Compound	Case	Functional	Remark	Result
melt-quenched amorphous InGaZnO<sub>4</sub> (quench rate 3 K/ps)	O atom (bonded to 3 In and 1 Zn; 3.13 Å from the defect) at an O vacancy (charge +2; the missing O was bonded to 1 In, 1 Ga and 2 Zn; nearest metals Ga at 1.9 Å, In at 2.1 Å, Zn at 2.5 Å, Zn at 2.5 Å and In at 3.7 Å)	HSE06 on r²SCAN geometries	such values missed their lab check; a learned potential made the glass	¹⁷O quadrupolar coupling constant C_Q 1.57 MHz
a 3-atom Ta cluster on bare GaN(10-10)	lowest form found, unreacted with the surface	PBEsol	the same calculation in r2SCAN+rVV10 missed its lab check; rests on an intact structure that is metastable against reacting with the surface; the flat form isn't level	E<sub>b</sub>/n relative to isolated adatoms (positive = attractive) 0.17 eV; energy to remove one atom from the cluster as an isolated adatom 0.95 eV; energy per atom relative to the bulk metal 2.22 eV; per-atom atomisation energy of the adsorbed cluster into gas-phase atoms, leaving the clean slab 6.71 eV
ZrCl<sub>4</sub> + HCOOH → Zr(HCOO)Cl<sub>3</sub> + HCl (gas-phase protonolysis)	-	collision-limit rate theory on r²SCAN-D4//ωB97X-D3(BJ)	the same calculation in ωB97M-V missed its lab check on rates; no saddle was found, and the real rate may be far lower	log10 of an upper limit on the rate constant (cm³ molecule⁻¹ s⁻¹) at 100 °C in the high-pressure limit -10.1; log10 of an upper limit on the rate constant (cm³ molecule⁻¹ s⁻¹) at 200 °C in the high-pressure limit -10.0; log10 of an upper limit on the rate constant (cm³ molecule⁻¹ s⁻¹) at 300 °C in the high-pressure limit -10.0; log10 of an upper limit on the rate constant (cm³ molecule⁻¹ s⁻¹) at 400 °C in the high-pressure limit -9.9
gaseous SbF⁻	doublet, anion of: antimony monofluoride	ωB97X-D3(BJ)	-	E<sub>ZPE</sub> 0.030 eV; harmonic frequency 491 cm^-1
gaseous SbCl2(NMe2)	name: dichloro(dimethylamido)antimony	r²SCAN-D4//ωB97X-D3(BJ)	not checked against measurements	vertical ionisation energy (VIE) 8.55 eV; adiabatic ionization energy (AIE) 7.89 eV; EA (adiabatic) 1.52 eV; anion vertical detachment energy 2.80 eV
amorphous phase of In-Ga-Zn-O with 1:4:1 cation stoichiometry	Ga atom (bonded to 4 O; 2.86 Å from the defect) at interstitial H (charge +1; as a hydroxyl; nearest metals Ga at 2.4 Å, Ga at 2.6 Å, In at 2.6 Å, Ga at 2.8 Å and Ga at 2.9 Å)	HSE06 on r²SCAN geometries	such values missed their lab check; a learned potential made the glass; includes a lasting rearrangement of the glass	C_Q (e²qQ/h) of ⁷¹Ga 26.4 MHz
amorphous phase of In-Ga-Zn-O with 10:1:1 cation stoichiometry	In atom (neighbours O at 2.08, 2.19, 2.23, 2.27 and 2.34 Å; H at 1.84 Å; nearest metal In at 3.25 Å; 1.84 Å from the defect) at interstitial H (charge -1; as H on metal; nearest metals In at 1.8 Å, In at 2.1 Å, In at 2.8 Å, In at 2.8 Å and In at 2.8 Å)	r²SCAN ΔSCF	not checked against measurements; a learned potential made the glass; usually not the lowest form at this charge; without the cell's charged background, about 0.2 eV higher per unit of positive charge	In 3d core-level binding energy shift relative to the In average in the defect-free film 0.02 eV
reaction cyclo[CCCHCHCH]* → CHCHCHCC* on Al-terminated θ-CuAl2(001)	-	harmonic transition-state theory on optB88-vdW//rev-vdW-DF2	the same calculation in rev-vdW-DF2 missed its lab check on barriers; the surface itself rearranges	log10 of the forward rate constant in s⁻¹ at 200 °C -3.1; log10 of the forward rate constant in s⁻¹ at 300 °C -0.3; log10 of the forward rate constant in s⁻¹ at 400 °C 1.8
an extra Li atom in amorphous Y2Si2O7	Fermi level at mid-gap	DD-PBE0 on r²SCAN geometries	not checked against measurements; a learned potential made the glass	q of the most stable charge state 1 e
aqueous-phase Si-N cleavage by HF + AcOH in Si(NH<sub>2</sub>)<sub>3</sub>-N(SiH<sub>3</sub>)<sub>2</sub> (SiN cluster model)	with 3 extra water molecules treated explicitly, 1 mol L⁻¹ preassembled etchant, via an associative pathway	r²SCAN-D4/SMD//B3LYP-D4	this method missed its lab check; in ωB97M-V/SMD it lies below a neighboring minimum, so is no barrier from that side	ΔG(separated reactants → TS2) at 25 °C (H transfer) -58.6 kJ mol⁻¹; G<sub>rel</sub> of the 4th TS (H transfer, 25 °C, zero at separated reactants) -67.4 kJ mol⁻¹
reaction ZrOBr₂(g) + e⁻ → ZrBr₂⁺(g) + O(g) + 2e⁻	-	CCSD(T)//ωB97X-D3(BJ)	not checked against measurements	reaction threshold energy from thermochemistry at 0 K 14.90 eV
substitutional N at the O site in an amorphous HfO<sub>2</sub> stack between TiN(001) electrodes	in amorphous HfO<sub>2</sub>, 8.6 Å from the outermost electrode layer at interface 1, site with 3 Hf nearest neighbours, areal density 8.6×10¹³ cm⁻²	HSE06	one site in one model; not checked against measurements	defect formation energy, E<sub>F</sub> set by the metal electrode, μ from the total energies of the N<sub>2</sub> and O<sub>2</sub> molecules 3.10 eV